ωB97M-V/C-PCM//B3LYP-D4 gives the wet-etch step in which aqueous HF<sub>2</sub>⁻ and NH<sub>4</sub>⁺ together break the Si-N bond of the SiCN model Si(CH<sub>3</sub>)(OH)<sub>2</sub>-NHSiH<sub>3</sub> (3 additional explicit water molecules, 1 M preassociated etchant, alternative associative pathway, not the lowest path found) (remark: this method missed its lab check; ωB97M-V's Si-N barriers are far below those from measured etch rates) a free energy of activation ΔG<sub>act</sub> (25 °C, max. rise from reactants or any prior minimum) of 73.6 kJ mol⁻¹.
r²SCAN+rVV10 gives the etch step (*Ge)(*GeH)2Ge(CH3) + HCl(g) → (*Ge)(*GeH)GeCl(CH3) + *GeH2 (HCl breaking the Ge-Ge chain bond) on H-Ge(110) surface with each top Ge atom singly terminated (simulation cell of 1.36 nm²) (remark: this method missed its lab check on barriers; a lower path may exist) a ΔE‡ relative to the adsorbed reactants of 1.79 eV, an energy of the transition state with respect to the infinitely separated reactants of 1.64 eV, a reverse activation energy of 0.34 eV and a ΔE‡_overall (maximum of E<sub>j</sub> − E<sub>i</sub> with state j after state i) of 1.79 eV.
RPBE on rescaled r²SCAN geometries predicts that one C atom captured by the Al monovacancy in Mo<sub>3</sub>Al (Pm-3n) (C adjacent to 6 Mo) (remark: not checked against measurements) has an E<sub>b</sub> of interstitial C to the vacancy (no ZPE, E<sub>b</sub> > 0 for attraction) of 1.75 eV and a vacancy trap binding energy for the carbon interstitial (attraction positive, r2SCAN ZPVE included) of 1.80 eV.
TASK gives sulfur on the oxygen site near the a-HfO<sub>2</sub>/1L-WS<sub>2</sub> interface (at a depth of 6.0 Å in amorphous HfO<sub>2</sub> from interface 1, 3-fold coordinated by Hf) (remark: one site in one model; the same calculation in HSE06 missed its lab check) an effective correlation energy U_eff at charge state +1 of -1.32 eV.